Computed values

rev-vdW-DF2 gives the elementary step SiF* → F* + Si* on the Si-terminated Mo₃Si(110) slab (remark: not checked against measurements) a ΔE_rxn (species adsorbed separately) of -0.08 eV. RPBE//rev-vdW-DF2 gives the reaction Ir(C2H4)(acac)* → Ir(C2H4)* + acac* on Ir(111) (acac: acetylacetonate) (remark: this method puts whole depositions too far uphill) a ΔE_rxn (species adsorbed separately) of -0.22 eV.